Computed values

orthorhombic Ba11C2N10 (space group Pnn2, orthorhombic), temperature: 900, bands: hse06, carriers: holes, doping: 19 by phonons at Γ and the response to a field (r²SCAN) => static relative permittivity supplied to AMSET 36.9, effective polar optical phonon energy 32 meV
monoclinic GaBiSe3 (space group P21/m, monoclinic) by phonons at Γ and the response to a field (r²SCAN+rVV10) => static relative permittivity supplied to AMSET 18.6, effective polar optical phonon energy 20 meV
Sb2OSe2 (space group C2/m) by phonons at Γ and the response to a field (r²SCAN+rVV10) => static relative permittivity supplied to AMSET 61.2, effective polar optical phonon energy 29 meV
rhombohedral ordered ZnSe0.8S0.2 (space group R3m, rhombohedral) by phonons at Γ and the response to a field (r²SCAN+rVV10) => static relative permittivity supplied to AMSET 9.2, effective polar optical phonon energy 33 meV
cubic Sr3SbBr3 (space group Pm-3m, cubic) by phonons at Γ and the response to a field (r²SCAN+rVV10) => static relative permittivity supplied to AMSET 9.2, effective polar optical phonon energy 19 meV
tetragonal SnHgRb2Te4 (space group I-42m, tetragonal), temperature: 600, bands: hse06, carriers: electrons, doping: 19 by phonons at Γ and the response to a field (r²SCAN) => static relative permittivity supplied to AMSET 11.3, effective polar optical phonon energy 14 meV
orthorhombic SnAlCuS4 (space group Imma, orthorhombic) by phonons at Γ and the response to a field (r²SCAN) => static relative permittivity supplied to AMSET 12.7, effective polar optical phonon energy 40 meV
monoclinic In2Zn5Te8 (space group C2, monoclinic), temperature: 900, bands: hse06, carriers: electrons, doping: 19 by phonons at Γ and the response to a field (r²SCAN+rVV10) => static relative permittivity supplied to AMSET 11.3, effective polar optical phonon energy 21 meV
tetragonal AgPN2 (space group I-42d, tetragonal), temperature: 900, bands: hse06, carriers: holes, doping: 19 by phonons at Γ and the response to a field (r²SCAN+rVV10) => static relative permittivity supplied to AMSET 11.0, effective polar optical phonon energy 79 meV
rhombohedral Ca2AsBr (space group R-3m, rhombohedral), temperature: 900, bands: hse06, carriers: holes, doping: 19 by phonons at Γ and the response to a field (r²SCAN+rVV10) => static relative permittivity supplied to AMSET 11.9, effective polar optical phonon energy 25 meV
orthorhombic InO2H (space group Pmn21, orthorhombic) by phonons at Γ and the response to a field (r²SCAN) => static relative permittivity supplied to AMSET 10.3, effective polar optical phonon energy 66 meV
cubic Au3Lu3Sb4 (space group I-43d, cubic) by phonons at Γ and the response to a field (r²SCAN) => static relative permittivity supplied to AMSET 33.5, effective polar optical phonon energy 12 meV